DFT results

Q: What does HSE06 hybrid DFT give for V_Ti in tetragonal SrTiO3 (charge -3, spin 1/2, about C1 symmetry, nucleus: Ti with 6 O at 1.86 to 2.06 Å, 1.94 Å from the atom with the most spin) (remark: this charge is never the stable one; some of the distortion may be the host's own)?
A: The principal ⁴⁷Ti hyperfine value (smallest in size) is 3.03 MHz, the principal ⁴⁷Ti hyperfine value (middle in size) is 4.08 MHz, the principal ⁴⁷Ti hyperfine value (largest in size) is 4.79 MHz and the core-polarization part of the isotropic ⁴⁷Ti hyperfine coupling is -1.94 MHz.

Q: What does r2SCAN with HSE06 band edges give for S on O's site in HfO2 (Pca21) (on the 4a site with 3 Hf + 1 O neighbours at a mean 2.21 Å, with the pure elements as reservoirs) (remark: not checked against measurements)?
A: The formation energy with Fermi level in mid gap is 5.24 eV and the most stable charge with Fermi level in mid gap is 0.00 e.

Task: estimate the r2SCAN+rVV10 result for Cr adatom on a free-standing 1T-TiS2 monolayer with a nearest-neighbour S divacancy across the layer, one vacancy in the top and one in the bottom face (at its adsorption site) (remark: this method missed its lab check).
Answer: distance from the sheet's mid-plane 2.02 Å

Task: estimate the HSE06 on r2SCAN geometries result for an H atom (of a hydroxyl; nearest O at 0.983 and 1.97 Å; its O has Ga at 1.92 Å (which has 4 O), Ga at 1.92 Å (4 O)) at interstitial H (charge -1; as a hydroxyl; nearest metals Ga at 2.3 Å, Ga at 2.4 Å, Ga at 3.0 Å, Ga at 3.0 Å and Ga at 3.1 Å) in reduced-density amorphous InGaZnO4 (ρ = 5.53 g cm⁻³) (remark: such values missed their lab check, which had only other elements; a learned potential made the glass; metals trap two of the electrons, and in HSE06 such forms are almost never as stable as charge +1; includes a lasting rearrangement of the glass).
Answer: quadrupole coupling C_Q of ²H 0.242 MHz and field-gradient asymmetry η 0.10

Task: estimate the optB88-vdW//rev-vdW-DF2 result for Magnéli phase V5O9 (P-1) (remark: not checked against measurements; open d shells are described poorly without a U).
Answer: harmonic enthalpy of formation at 298 K (from solid V and O2 gas at 1 bar) -2.603 eV/atom

Task: estimate the PBEsol + Landauer transport result for L12 Al3Sc Σ5 (210)[001] STGB containing P substituted for Sc (boundary loaded with 2.68 solute atoms per nm²) (remark: the same calculation in r2SCAN missed its lab check on pure metals' clean boundaries; may not be converged).
Answer: specific resistance added to the clean boundary's 0.39 fΩ m², specific resistance 1.87 fΩ m², mean electron reflection probability 52.0 % and Landauer conductance per area 0.2776 ×10¹⁵ S/m²

Q: What does one-shot HSE06 on r2SCAN+rVV10 orbitals and geometries give for a freestanding Hf0.5Zr0.5O2 membrane with (011) faces and 8 cation layers, derived from the polar oIII polymorph (Pca2_1) (c is the polar axis, cation planes alternate between Hf and Zr, per 1×2 cell of 75 Å²: 3 × F⁻ addition on the positive surface, 3 × O-to-F exchange on the negative surface) (remark: not checked against measurements; includes the effect of the field from its faces' net charge)?
A: The excess energy per surface area (mean of both faces, relative to the crystal and free HF and H2O at 0 K) is 0.656 J/m² and the energy relative to the bulk monoclinic (P21/c) phase and free HF and H2O at 0 K is 257.9 meV per cation.

Task: estimate the ωB97M-V//ωB97X-D3(BJ) result for the gas-phase ligand exchange SiCl(CH3)3 + Si2H6 → SiHCl(CH3)2 + CH3SiH2SiH3 (remark: not checked against measurements).
Answer: activation enthalpy at 298 K (from separated reactants, singlet path) 277.4 kJ/mol

Q: What does HSE06 on r2SCAN geometries give for In2O3 (Ia-3) with Ge on 6.25% of the In sites (1.9×10²¹ cm⁻³) (periodic array of neutral dopants, site beside 6 O, at the undoped r2SCAN lattice, site symmetry -3, no spin-orbit coupling) (remark: not checked against measurements; another form is close in energy, and other methods may prefer it)?
A: The band velocity relative to the undoped band's (corrected for the array's band folding, at the Fermi surface) is 1.03, the spectral weight kept by the unfolded band (at the Fermi surface) is 96 %, the share of the band on Ge (at the Fermi surface) is 3.7 % and the share of the band on the replaced atom before doping (at the Fermi surface) is 3.4 %.

Task: estimate the LAK + Landauer transport result for the asymmetric 54.0° grain boundary (-2 -11 8)/(-4 -1 2) (Σ63) in fcc Rh (remark: the same calculation in r2SCAN missed its lab check; a form of nearly equal energy has another resistance).
Answer: specific resistance 0.437 fΩ m², mean electron reflection probability (incident from the (-2 -11 8) grain) 50.4 %, mean electron reflection probability (incident from the (-4 -1 2) grain) 51.0 % and Landauer conductance per area 1.160 ×10¹⁵ S/m²

Q: What does r2SCAN+rVV10 give for HCOOH adsorbed on bare RuO2(110) (coverage 0.85 per nm², reacted: split into CHO2 (on Ru) and H (on O), 1 O-H bond opened) (remark: this method missed its lab check; the slab's magnetism is unchecked; the slab's magnetism is probably much exaggerated; other products may be lower)?
A: The reactive adsorption energy from the gas (negative if exothermic) is -2.87 eV.

Task: estimate the harmonic transition-state theory on optB88-vdW//rev-vdW-DF2 result for the reaction chain-C6* → 2 CCC* on Si-terminated C54-TiSi2(111) (chain-C6: a chain of bare carbon atoms) (remark: the same calculation in rev-vdW-DF2 missed its lab check on barriers; the surface itself rearranges; a much lower path may exist).
Answer: log10 of the forward rate constant in s⁻¹ (200 °C) -3.9, log10 of the forward rate constant in s⁻¹ (300 °C) -0.8, log10 of the forward rate constant in s⁻¹ (400 °C) 1.5 and log10 of the backward rate constant in s⁻¹ (300 °C, per site at unit coverages) -1.6

Q: What does ωB97M-V/SMD//B3LYP-D4 give for the NH3-assisted Si-O hydrolysis step in aqueous etching of SiO2 (modeled by the Si(OSiH3)2F-OSiH3 cluster) (with 3 extra explicit water molecules and 1 M etchant, via an associative route) (remark: this method missed its lab check)?
A: The electronic energy of the reactant complex relative to the separated reactants is -40.3 kJ/mol, the electronic energy of the first transition state relative to the separated reactants (Si-O forms and H transfer) is -18.1 kJ/mol, the electronic energy of the first intermediate relative to the separated reactants (adduct) is -78.0 kJ/mol, the electronic energy of the second transition state relative to the separated reactants (2 H transfers) is -14.8 kJ/mol, the electronic energy of the second intermediate relative to the separated reactants (adduct) is -19.4 kJ/mol and the electronic energy of the third intermediate relative to the separated reactants (adduct) is -22.4 kJ/mol.

Q: What does PBE0-D3(BJ) give for the gas-phase reaction InBr3(NCMe) → InBr3 + MeCN (NCMe: acetonitrile)?
A: The In-N distance to the leaving ligand in the reactant is 2.304 Å, the total Wiberg-Mayer bond order to the leaving ligand is 0.35, the relaxed force constant of the bond that breaks is 70 N/m, the Bader charge on the leaving ligand in the reactant is 0.09 e and the electronic dissociation energy to unrelaxed fragments is 95 kJ/mol.

Task: estimate the optB88-vdW//rev-vdW-DF2 result for Cp/Ru(10-15) (surface cell area 1.35 nm²) (remark: not checked against measurements; a forced packing, past saturation).
Answer: mean formation energy per adsorbate (5.2 per nm², against CH4(g) and H2(g)) 5.07 eV

Q: What does rev-vdW-DF2 give for Ir(C2H4)2Cp adsorbed on Ir(111)?
A: The zero-point energy change on adsorption is -0.02 eV, the net Bader charge on the adsorbate is 0.41 e, the work function change on adsorption (one adsorbate per 1.61 nm²) is -1.64 eV and the highest harmonic wavenumber of the adsorbate is 3159 cm-1.